| crystal | symmetry | functional | remark | density of states within about 0.4 eV of the Fermi level [states/eV per atom] |
|---|---|---|---|---|
| tantalum niobium carbide TaNbC2 | P-3m1, No. 164 | rev-vdW-DF2 | doubtful | 0.396 |